First-principles data

MgB₂C₂ (space group Pnnm, No. 58) (shear strain of +1.8% between the [010] and [001] directions) was studied in DFT-PBEsol (remark: without LO-TO splitting), where its top optical phonon equals 1155 cm⁻¹.

Within DFT-r2SCAN, MgZn2O3 (space group I4/mmm) (+0.75% biaxial strain in the (001) plane) is found to have an energy relative to the unstrained cell of 0.880 meV/atom and a mean in-plane stress, positive in tension of 1.978 GPa.